{"formula": "bare Ru(0001)", "case": "surface Ru atom (bonded to 9 Ru, and to Cl of the adsorbate; level with the adsorbate-free surface's top heavy atom; one of 7 alike) beside reacted WCl6 (split into Cl4W (on Ru) and 2 × Cl (on Ru)), coverage 0.99 per nm²", "xc": "r2SCAN ΔSCF on r2SCAN+rVV10 geometries", "remark": "its lab check passed, but had no case like this; other products may be lower", "core-level Ru 3d5/2 binding energy (from the Fermi level, calibrated to one measured line) [eV]": 279.72, "core-level Ru 3d5/2 binding-energy shift (relative to the substrate's own line) [eV]": -0.28, "initial-state part of the Ru 3d5/2 shift (relative to the substrate's own line) [eV]": -0.24, "final-state (screening) part of the Ru 3d5/2 shift (relative to the substrate's own line) [eV]": -0.04}